DFT results

Crystal  Symmetry  System  Theory  Remark  Result
Ta  #229  Ag solute substituting for Ta at the 71° mixed dislocation with Burgers vector 1/2⟨111⟩, Burgers vector 1/2⟨111⟩, line along ⟨111⟩, glide plane (110), one defect per 8.5 Å of line  r²SCAN on PBEsol geometries  this method missed its lab check  binding energy to the dislocation (positive if they attract) 0.22 eV
vitreous Si₂N₂O  -  reaction Si-O + H2S → Si-SH + H-O of one molecule with one Si-O bond, at the bond with the lowest transition state found  PBE0-D3(BJ) on r²SCAN+rVV10 geometries  barely checked against measurements; a learned potential made the glass; probably about 0.2 eV too low, to judge by coupled cluster on molecules; the attacked bond doesn't fully break  activation barrier (from the molecule's lowest state beside the bond) 0.60 eV
the reaction Ru(acac)3* → Ru(CH3C(O)CHC(CH2)O)(acac)2* + H* on Ru(10-15) precovered with 5.9 Si per nm²  -  1.69 nm² cell, acac: acetylacetonate  harmonic transition-state theory on RPBE//rev-vdW-DF2  may be too fast, as any rise to the separated fragments isn't counted  log10 of the reaction probability per collision from the gas (300 °C) -24.0
orthorhombic-phase (100) Hf₀.₅Zr₀.₅O₂ on top of a-SiO₂  -  O atom (bonded to 1 Si at 1.61 Å and 1 Hf at 2.15 Å with an angle of 125°; 6.3 Å from the defect's centre; 0.7 Å into the amorphous SiO2 from the interface) at interstitial H (charge -1; 0.4 Å into the amorphous SiO2 from the interface) in a stack  HSE06  one small model of the interface; the alloy is an ordered stand-in  intrinsic-atomic-orbital (IAO) charge of O (ground state) -0.91 e
gas-phase dissociation Y(NMe2)3 → Y(NMe2)2 + NMe2  -  -  B2GP-PLYP-D3(BJ)//ωB97X-D3(BJ)  not checked against measurements  bond dissociation energy at 0 K 3.54 eV
Mo₂C  #60  point defect Sᵢ, S takes a site of C and pushes that atom out, under 1 bar each of H2S and H2, if no compound forms  r²SCAN  not checked against measurements; the lowest interstitial has a host atom off its site, which may take a high barrier to reach; in the undisturbed crystal it would dissolve less, bind to vacancies more strongly and perhaps move faster  log10 of the solubility in S atoms per host atom (100 °C) -45.6; log10 of the solubility in S atoms per host atom (400 °C) -26.5; log10 of the solubility in S atoms per host atom (800 °C) -17.5
amorphous indium-gallium oxide (1:5 In:Ga)  -  O atom (bonded to 3 Ga; 3.17 Å from the defect) at an O vacancy with one H 3.2 Å away (charge -1; as H on metal; the missing O was bonded to 3 Ga; the metals nearest to the vacant site are Ga at 1.6 Å, In at 1.8 Å, Ga at 2.1 Å, Ga at 3.1 Å and Ga at 3.4 Å)  HSE06 on r²SCAN geometries  such values missed their lab check; a learned potential made the glass; metals trap two of the electrons, and in HSE06 such forms are almost never as stable as charge +1  quadrupole coupling C_Q of ¹⁷O 6.34 MHz
monoclinic ZrO2  P21/c  interstitial O, net spin 1 μB at charge -1 and 0 μB at charge -2  DD-r²SCAN + one-dimensional multiphonon theory with HSE06 coupling  one charge is never the lowest (negative U); such values missed their lab check badly, and real capture can be far faster  direct multiphonon capture cross-section at 300 K (electron capture at charge -1) 1.5e-20 cm²